With DFT (r2SCAN), we obtain for Zn substituting for Ni in LaNiO3 in Imma (1 in 8) (remark: doubtful: two programs disagree under PBEsol) a cell spin magnetic moment of 6 μB.